Computed values

| Crystal | Symmetry | System | Theory | Remark | Result | experiment |
|---|---|---|---|---|---|---|
| PtV2Te6 | - | ultrathin sheet | HSE06 | - | E_vac − E_F 5.29 eV | - |
| (100)-oriented Ru2CuO6 surface | P4_2/mnm, No. 136 | 6.7-Å-thick slab | HSE06 | - | N(E) within ~0.2 eV of E_F 0.287 states/eV per atom | - |
| YH6Cu3O6Cl3 | P-3m1, No. 164 | Cl-site F (F_{Cl}) (14-fold site), 1 in every 6 substituted | PBEsol+DMFT | not the ground state | max. long-lived d moment (PM state) 0.901 μB; highest instantaneous on-site magnetic moment of the d electrons 0.956 μB | - |
| pseudowollastonite-type strontium metasilicate | - | Si-site Mn (Mn_{Si}) (site 2 of 2), 1 in every 6 substituted | PBEsol+U | - | M_tot per cell 3 μB; maximum site-projected spin moment 2.758 μB | - |
| (110)-oriented LaPtGe3 surface | P2/m, No. 10 | 12.0-Å-thick slab | PBEsol | - | N(E) within ~0.2 eV of E_F 0.365 states/eV per atom | - |
| Mg6RhAg | I4/mmm, No. 139 | neutral Ag-site vacancy (V_{Ag}), 72-site supercell | r2SCAN | - | N(E) within ~0.4 eV of E_F 0.333 states/eV per atom | - |
| Y3In4 | R-3 | Zn substituting for In (8-fold site), 1 in 16 | r2SCAN | - | substitution energy 0.30 eV | - |
| CdGeTeO6 | P312, No. 149 | neutral Te interstitial (Te_{i}), pure-element reservoirs, 27-atom supercell | WC | doubtful: it includes the strain energy of another functional's geometry | formation enthalpy 4.44 eV | - |
| Pt5In2 | Cccm, No. 66 | neutral O interstitial defect (O_{i}), 28-atom supercell, Pt-rich conditions | PBEsol | - | formation enthalpy -0.24 eV | - |
| MgPSe3 | - | sheet | HSE06 | - | a-axis length 6.415 angstrom; thickness excluding van der Waals radii 3.422 angstrom | - |
| Hf2CSi | P6_3/mmc, No. 194 | - | PBEsol | - | C33 315.0 GPa; C44 137.8 GPa; Poisson's ratio from the Hill-averaged bulk and shear moduli 0.227; longitudinal wave speed c_L in a polycrystal 5.486 km s⁻¹; isotropic aggregate V_S 3.259 km s⁻¹; Debye temperature derived from elastic moduli 434.2 K | - |
| MgCu2SiS4 | Pmn21 | Pd substituting for Si, 1 in 4 | r2SCAN+rVV10 | - | calculated max. energy gap near E_F 1.703 eV; calculated electronic gap between occupied and empty levels 0.140 eV | undoped MgCu2SiS4 (orthorhombic, Pmn21): band gap 3.2 eV |